Within optB88-vdW//rev-vdW-DF2, the reaction CH2C(C)C(C)CHO* → CH2C(C)C(C)CO* + H* on Ru(0001) (remark: the same calculation in rev-vdW-DF2 missed its lab check) is found to have an Ea from the adsorbed reactant of 0.79 eV.
Within r²SCAN+rVV10//rev-vdW-DF2, the elementary step Mo(CO)₂(NO)* + * → Mo(CO)₂* + NO* on Mo(111) (remark: the same calculation in rev-vdW-DF2 missed its lab check) is found to have an Ea from the adsorbed reactant of 0.45 eV.